DFT results

r2SCAN+rVV10 predicts that the band of the rock of BH2 bonded to Ge and Si (one mode per cell) at the reacting site after the step BH3(g) → BH2* + H* (at the two atoms of one dimer (bare Si and bare Ge)) on Si(001)-(2×1):H surface (termination intact outside the sites involved) (computational cell 2.4 nm² in area) (remark: the product may have lower forms) has a participation of the named motion in the band of 75 %.
DFT-r2SCAN predicts that polar orthorhombic (Pca21) HfO2 with Al on 6.25% of the cation sites, Si on 3.12% of the cation sites and compensating vacancies on 1.56% of the O sites (stress-free, one quasi-random Hf29Al2SiO63 cell, uniform polarization reversal with oxygen crossing the cation planes, through Pbcm) (remark: not checked against measurements) has an energy barrier to polarisation reversal, ΔEb of 202.2 meV per formula unit, a ΔE(reversed − initial), same dopant site occupancy of 18.1 meV per formula unit and a Ps along c (ΔP/2) of 83.0 μC/cm2.